An Al atom (bonded to 2 C and Cl, and to N of the surface) of intact adsorbed AlMe2Cl on β-Si3N4(10-10) termination carrying 4.5 NH2 + 4.5 NH per nm² (adsorbate coverage of 0.76 per nm²) was studied in r2SCAN+rVV10, where its smallest bonded Al–C distance equals 1.96 Å, its maximum Al–C bond length equals 1.98 Å, its Al–Cl bond length equals 2.22 Å, its d(Al–N_surf) equals 1.99 Å and its perpendicular height above the outermost heavy atom of the adsorbate-free substrate equals 1.3 Å.